Calculations on a surface Mo atom (bonded to 10 Mo, and to C of the adsorbate; level with the adsorbate-free surface's top heavy atom; one of 2 alike) beside intact adsorbed SiPh(OMe)3 on adsorbate-free Mo(110) (surface coverage 0.65 nm⁻²) with RPBE ΔSCF on r2SCAN+rVV10 geometries (remark: its lab check passed, but had no case like this) yield a BE(Mo 3d5/2) relative to the Fermi edge with single-line experimental calibration of 227.68 eV and a ΔEB(Mo 3d5/2) relative to the substrate line of -0.22 eV.